Computed values

LaPdAg2In4 (space group R-3m), (10-10) surface, 5.4 Å film; PBEsol; density of states within about 0.2 eV of the Fermi level: 0.594 states/eV per atom
(001)-oriented Ni2Mo surface (space group I4/mmm), 16.1 Å film; PBEsol; density of states within about 0.2 eV of the Fermi level: 1.063 states/eV per atom
AlTiZrSc (space group P4/nmm); WC; density of states within about 0.2 eV of the Fermi level: 0.926 states/eV per atom
(100)-oriented WTa10 surface (space group C2/m), 5.8 Å film; r2SCAN; density of states within about 0.2 eV of the Fermi level: 0.971 states/eV per atom
(100)-oriented Ga2Ti2Hf surface (space group P4/mbm), 10.8 Å film; r2SCAN+SOC; density of states within about 0.2 eV of the Fermi level: 1.097 states/eV per atom
(100)-oriented Ir2Mg2Si surface (space group P4/mbm), 6.1 Å film; r2SCAN; density of states within about 0.2 eV of the Fermi level: 0.529 states/eV per atom
(10-10)-oriented Nb2TiC surface (space group P63/mmc), 10.6 Å film; PBEsol; density of states within about 0.2 eV of the Fermi level: 1.181 states/eV per atom
(010)-oriented Co5Ir surface (space group Cm), 5.1 Å film; HSE06; density of states within about 0.2 eV of the Fermi level: 0.220 states/eV per atom; spin polarisation near the Fermi level: 25.94 %; largest spin moment on one atom: 2.230 μB
(110)-oriented W2VSi6 surface (space group I4/mmm), 6.7 Å film; PBEsol; density of states within about 0.2 eV of the Fermi level: 0.788 states/eV per atom
PdRuP (space group F-43m); HSE06; density of states within about 0.2 eV of the Fermi level: 0.303 states/eV per atom; mean Fermi velocity: 9.195 10⁵ m/s
(101)-oriented Ga10PdLa2 surface (space group I4/mmm), 12.9 Å film; PBEsol; density of states within about 0.2 eV of the Fermi level: 0.337 states/eV per atom
Sc6SiSe5, (010) film, about 12 Å thick ({110} on the underlying cubic axes), with Y for the outermost Sc; HSE06; density of states within about 0.2 eV of the Fermi level: 0.433 states/eV per atom